Simulation summary

bare Mo(110) versus 4H-SiC(0001), with one H on each top Si atom, initial uptake of MoO2Cl2 after the inhibitor aniline (100 Pa; a layer with a one-molecule gap in each cell wherever it stays), under 10 Pa of precursor | transition-state theory on optB88-vdW//r²SCAN+rVV10 (no better than guessing on published processes) (remark: r2SCAN+rVV10 missed its lab check on sticking probabilities; first steps on ideal surfaces, not a film's selectivity; the limits are for a further step that takes 1 s or no time; this approach missed its lab check on selectivity; uptake on Mo(110) may be too high) | lower limit of log10 of the uptake rate on Mo(110) over that on H-terminated SiC (400 °C): 11.0 | lower limit of log10 of the uptake rate on Mo(110) over that on H-terminated SiC (550 °C): 9.8 | upper limit of log10 of the uptake rate on Mo(110) over that on H-terminated SiC (400 °C): 12.5 | upper limit of log10 of the uptake rate on Mo(110) over that on H-terminated SiC (550 °C): 13.3